Simulation summary

Crystal, Symmetry, Case, Theory, Remark, Chlorine-35 hyperfine interaction principal value closest to zero [MHz], Principal component of A(³⁵Cl) with the second-largest magnitude [MHz], ³⁵Cl principal hyperfine coupling constant of largest magnitude [MHz]
monoclinic ZrO2, P21/c, "Cl on O's site next to Y on Zr's site, charge +1, spin 1/2, on the O site with 3 Zr at a mean 2.09 Å, about C1 symmetry, nucleus: Cl with 2 O at 2.37 to 2.70 Å, 3 Zr at 2.47 to 3.03 Å and 1 Y at 2.74 Å, part of the defect, 2.37 Å from the atom with the most spin", HSE06 hybrid DFT, this charge is never the stable one; the isotropic part lacks core polarization; in a test radical the isotropic part was over 25% off the all-electron value, 41.3, 41.6, 121